formula; symmetry; case; functional; RPBE ΔE_ads(*C) [eV]
ZnAg2SiTe3S; Cm; (0 1 0) surface; RPBE; 4.10